According to r²SCAN+U, AgMo(PO4)F2 [P2_12_12_1, no. 19] has a net moment of 0.22 μB/atom.
At the r²SCAN+U level, CuNi2O4 [C2/c] shows a net moment of 0.00 μB/atom.
At the hybrid DFT (HSE06) level, CaRu2O6 [P-31m, no. 162] shows a net moment of 0.00 μB/atom.
At the r²SCAN+rVV10 level, Ag5TiS4 [P-1, no. 2] (remark: the magnetic order is undecided) shows a net moment of 0.00 μB/atom.
According to r²SCAN+rVV10, Sn2SbO6 [P21] has a net moment of 0.00 μB/atom.
According to r²SCAN+U, BaNi2Cl6 [P-1, no. 2] (remark: the magnetic order is undecided) has a net moment of 0.00 μB/atom.
At the DFT (r2SCAN) level, CuSc3O6 [Pbam] shows a net moment of 0.00 μB/atom.
At the r²SCAN+rVV10 level, YBiIrO5 [Pmm2, no. 25] (remark: the magnetic order is undecided) shows a net moment of 0.06 μB/atom.